Task: estimate the r2SCAN+rVV10 result for the reaction H* + H* → H2(g) (recombinative desorption) at two top atoms that face each other across a trough (Ga-H and P-H) on (110) surface of GaP, otherwise clean (cell area 1.25 nm²).
Answer: H–H separation in the transition state (bond formed in the reaction) 1.14 Å, saddle-point distance R(Ga···H) of the bond broken in the reaction 1.77 Å, saddle-point distance R(P···H) of the bond broken in the reaction 1.68 Å and lower bound for the imaginary frequency ν‡ at the saddle point 1110 cm^-1